Th(SO4)(OH)2 (space group Pnma) was studied in r²SCAN, where its energy spacing of the two uppermost valence bands equals 0.00 eV. Within r²SCAN+rVV10, Cs3Rb2CuSb2 (space group R-3m, #166) is found to have an energy spacing of the two uppermost valence bands of 0.30 eV. Within r²SCAN, BaAgScS3 (space group P21/m) is found to have an energy spacing of the two uppermost valence bands of 0.35 eV. Within r²SCAN, Ti(SO4)2 (space group R3) is found to have an energy spacing of the two uppermost valence bands of 0.00 eV. RbK2ZrF7 (space group Cm, #8) was studied in r²SCAN, where its energy spacing of the two uppermost valence bands equals 0.00 eV. Within r²SCAN, low-temperature Ru2Ge3 is found to have an energy spacing of the two uppermost valence bands of 0.42 eV. Cs4InCl5 (space group I4, #79) was studied in r²SCAN+rVV10, where its energy spacing of the two uppermost valence bands equals 1.62 eV. Rb3Nb2S11 (space group P21/c) was studied in r²SCAN+rVV10, where its energy spacing of the two uppermost valence bands equals 0.00 eV. PbAs2O6 (space group P-31m, #162) was studied in r²SCAN, where its energy spacing of the two uppermost valence bands equals 1.31 eV. SrTi2O5 (space group C2) was studied in r²SCAN, where its energy spacing of the two uppermost valence bands equals 0.42 eV. K4GeO3(NH2)2 (space group P2_1/c, #14) was studied in r²SCAN, where its energy spacing of the two uppermost valence bands equals 0.00 eV. Within r²SCAN+rVV10, CuSnBr3 (space group C2/m, #12) is found to have an energy spacing of the two uppermost valence bands of 0.00 eV. Li3LaAs2 (space group P-3m1, #164) was studied in r²SCAN, where its energy spacing of the two uppermost valence bands equals 0.00 eV. Within r²SCAN, CsSb(PO4)2 (space group P-3, #147) is found to have an energy spacing of the two uppermost valence bands of 0.00 eV. Within r²SCAN, YMoN3 (space group C2/c, #15) is found to have an energy spacing of the two uppermost valence bands of 0.13 eV. ordered Mg0.5Hg0.25Cd0.25Se (space group I-42m, #121) was studied in r²SCAN+rVV10, where its energy spacing of the two uppermost valence bands equals 0.00 eV. Li3NdHo2Se6 (space group C2/m, #12) was studied in r²SCAN, where its energy spacing of the two uppermost valence bands equals 0.07 eV. Within r²SCAN+rVV10, Sr4PSe2Cl (space group I4/mmm, #139) is found to have an energy spacing of the two uppermost valence bands of 0.00 eV. Within r²SCAN+rVV10, C3H9Br2N (space group P21/c) is found to have an energy spacing of the two uppermost valence bands of 0.00 eV. Within r²SCAN, Ga3AlN4 (space group Cm) is found to have an energy spacing of the two uppermost valence bands of 0.01 eV. Sm2H4S (space group R-3m, #166) was studied in r²SCAN, where its energy spacing of the two uppermost valence bands equals 1.79 eV. C3H14N2O11S2U (space group P-1, #2) was studied in r²SCAN+rVV10, where its energy spacing of the two uppermost valence bands equals 0.00 eV. Within r²SCAN, BaLaMgTaO6 (space group F-43m) is found to have an energy spacing of the two uppermost valence bands of 0.00 eV. Tl2HgGeSe4 (space group I-42m) was studied in r²SCAN+rVV10, where its energy spacing of the two uppermost valence bands equals 0.69 eV.